Computed values

| formula | symmetry | system | theory | remark | result |
|---|---|---|---|---|---|
| tantalum metal (Ta) | Im-3m | Ar_Ta at a ⟨100⟩-type edge dislocation, b = ⟨100⟩, line direction ⟨011⟩, slip plane (011), defect spacing of 9.3 Å along the line | r2SCAN on PBEsol geometries | this method missed its lab check | binding energy to the dislocation (positive if they attract) 2.29 eV |
| aluminium antimonide (AlSb) | F-43m | substitutional Ga on the Al site at the Sb-core 90° Shockley partial, Burgers vector 1/6⟨112⟩, line along ⟨110⟩, glide plane (111), core structure: glide set, with the double-period reconstruction, one defect per 17.5 Å of line | dielectric-dependent r2SCAN hybrid on r2SCAN geometries | the same calculation in r2SCAN missed its lab check in Si | binding energy to the dislocation (positive if they attract, charge 0) 0.04 eV |